Simulation summary

1. HfSnO4 (Pmmm, orthorhombic): LAK electron effective mass 0.34 m_0
2. Mg2ZnO3 (C2/m, monoclinic), biaxially strained by -3% in the (001) plane: PBEsol electron effective mass 0.31 m_0
3. Ga2SeS (P6_3mc, hexagonal), biaxially strained by -0.5% in the (0001) plane: PBEsol+D3(BJ) electron effective mass 0.45 m_0
4. Sn5O6 (P2_1/c, monoclinic), uniaxial [001] strain of +3.6%: rev-vdW-DF2 electron effective mass 0.66 m_0
5. ScTaCl8 (P2, monoclinic), strained +6.75% in shear between [010] and [100]: GLLB-SC electron effective mass 3.27 m_0
6. CsLuSn2O6 (Amm2, orthorhombic), under 1.5 GPa pressure: r2SCAN electron effective mass 0.22 m_0
7. magnesium metatitanate (R-3, rhombohedral), lattice fixed to that of CdTiO3: rev-vdW-DF2 electron effective mass 3.51 m_0
8. wurtzite zinc(II) selenide, biaxially strained by -0.75% in the (0001) plane: MS2 electron effective mass 0.12 m_0 [measured: unstrained ZnSe (zincblende): electron mass 0.17 m_e (density-of-states)]
9. SnGeTi2O8 (P3, trigonal), under 3 GPa pressure: LDA electron effective mass 1.90 m_0
10. β-PbO (Pbcm), +2.25% shear strain between [001] and [100]: PBE+D3(BJ) electron effective mass 0.31 m_0
11. ScBi2AlO6 (R3, rhombohedral), biaxially strained by +3% in the (0001) plane: PBEsol electron effective mass 0.57 m_0
12. SnSi7C8 (R3m, rhombohedral), uniaxial [11-20] strain of +1%: GFN1-xTB (tight binding) (remark: doubtful) electron effective mass 0.71 m_0
13. InGaAlP3 (Imm2, orthorhombic): PBE electron effective mass 0.13 m_0
14. GeSi2O6 (C222): PBEsol electron effective mass 0.54 m_0
15. barium hafnium sulfide (P4mm, tetragonal): WC electron effective mass 0.21 m_0
16. BaSrHfSnO6 (P4/nmm, tetragonal): PBEsol electron effective mass 0.31 m_0
17. K3NaTe2O8 (P-3m1, trigonal): LAK electron effective mass 0.53 m_0
18. KYZr2O6 (P4/mmm, tetragonal): PBEsol electron effective mass 0.51 m_0
19. KLaTi2O6 (Amm2, orthorhombic), strained +2.25% in shear between [100] and [001]: PBEsol+U electron effective mass 1.04 m_0
20. HfZrGe2O8 (I-4, tetragonal): PBE electron effective mass 0.87 m_0
21. Mo2S3Se, two-dimensional crystal: LDA electron effective mass 0.53 m_0
22. wurtzite-derived zinc silicon nitride, uniaxial [100] strain of +1%: r²SCAN+rVV10 electron effective mass 0.34 m_0
23. elpasolite caesium silver antimony chloride: TPSS electron effective mass 0.36 m_0
24. Ga2AlP2Sb (Imm2), -2.25% biaxial strain in the (001) plane: PBEsol (remark: doubtful) electron effective mass 0.34 m_0